Computed values

| formula | symmetry | method | mean electron effective mass [m_e] |
|---|---|---|---|
| ZnInGaTe4 | I-4 | HSE06 | 0.13 |